DFT results

r2SCAN+rVV10 gives ZrTa2N [P4/nmm] a density ρ of 12.69 g/cm^3, a formation energy with respect to competing phases of 37 meV/atom, an E_coh per atom of 7.85 eV atom⁻¹ and a D(EF) of 0.61 per eV per atom. DFT-r2SCAN gives calcite LuBO3 [R-3c] a density ρ of 6.84 g/cm^3, a formation energy with respect to competing phases of 8 meV/atom and an E_coh per atom of 7.09 eV atom⁻¹. When LuBO3 (phase not stated) is measured, the density is 6.9 g/cm³. DFT-r2SCAN predicts that Tb3Co2Ge7 [Cmmm, orthorhombic] has a density ρ of 8.42 g/cm^3, a formation energy with respect to competing phases of 10 meV/atom and a D(EF) of 0.49 per eV per atom. DFT-r2SCAN gives TlFe2Cl6 [C2/c, monoclinic] a density ρ of 3.13 g/cm^3, a formation energy with respect to competing phases of 46 meV/atom and an E_coh per atom of 3.25 eV atom⁻¹. DFT-r2SCAN gives D023 HfAl3 a density ρ of 6.39 g/cm^3, a formation energy with respect to competing phases of -55 meV/atom, an E_coh per atom of 4.72 eV atom⁻¹ and a D(EF) of 0.27 per eV per atom. When it is measured, the density is 6.31 g/cm³ (X-ray). DFT-r2SCAN gives LaMg2Ga4 [Immm, orthorhombic] a density ρ of 5.06 g/cm^3, a formation energy with respect to competing phases of 11 meV/atom, an E_coh per atom of 3.12 eV atom⁻¹ and a D(EF) of 0.39 per eV per atom. DFT-r2SCAN gives Nb3SbTe3 [P6_3/m, hexagonal] a density ρ of 7.13 g/cm^3, a formation energy with respect to competing phases of 3 meV/atom, an E_coh per atom of 4.59 eV atom⁻¹ and a D(EF) of 0.35 per eV per atom. r2SCAN+U predicts that NdVO3 [P21/m] has a density ρ of 6.79 g/cm^3 and a formation energy with respect to competing phases of -106 meV/atom. Experiment gives NdVO3 (perovskite, Pnma) a density of 6.868 g/cm³ (from unit-cell volume).